{"formula": "HfWCr4", "sg": "F-43m", "xc": "r²SCAN", "400–700 nm absorption cross section per volume of a sphere in water in the small-particle limit [μm²/μm³]": 7.7, "700–1350 nm absorption cross section per volume of a sphere in water in the small-particle limit [μm²/μm³]": 2.5}
{"formula": "CaPd3PtB", "sg": "P6/mmm", "xc": "r²SCAN", "400–700 nm absorption cross section per volume of a sphere in water in the small-particle limit [μm²/μm³]": 17, "700–1350 nm absorption cross section per volume of a sphere in water in the small-particle limit [μm²/μm³]": 5.9}
{"formula": "NbPd3Pt4", "sg": "I4/mmm, #139", "xc": "r²SCAN", "400–700 nm absorption cross section per volume of a sphere in water in the small-particle limit [μm²/μm³]": 11, "700–1350 nm absorption cross section per volume of a sphere in water in the small-particle limit [μm²/μm³]": 2.6}
{"formula": "Ca4InSn3", "sg": "Pmm2, #25", "xc": "r²SCAN", "400–700 nm absorption cross section per volume of a sphere in water in the small-particle limit [μm²/μm³]": 13, "700–1350 nm absorption cross section per volume of a sphere in water in the small-particle limit [μm²/μm³]": 5.4}
{"formula": "Y2Rh6Si", "sg": "Fm-3m, #225", "xc": "r²SCAN", "400–700 nm absorption cross section per volume of a sphere in water in the small-particle limit [μm²/μm³]": 14, "700–1350 nm absorption cross section per volume of a sphere in water in the small-particle limit [μm²/μm³]": 6.0}
{"formula": "L12 MgAg3", "sg": "Pm-3m, #221", "xc": "r²SCAN", "400–700 nm absorption cross section per volume of a sphere in water in the small-particle limit [μm²/μm³]": 30, "700–1350 nm absorption cross section per volume of a sphere in water in the small-particle limit [μm²/μm³]": 0.49}
{"formula": "Fe3Ga2", "sg": "R-3m, #166", "xc": "r²SCAN", "400–700 nm absorption cross section per volume of a sphere in water in the small-particle limit [μm²/μm³]": 17, "700–1350 nm absorption cross section per volume of a sphere in water in the small-particle limit [μm²/μm³]": 4.6}
{"formula": "ZnAlCr4S8", "sg": "F-43m, #216", "xc": "r²SCAN", "400–700 nm absorption cross section per volume of a sphere in water in the small-particle limit [μm²/μm³]": 6.8, "700–1350 nm absorption cross section per volume of a sphere in water in the small-particle limit [μm²/μm³]": 2.7}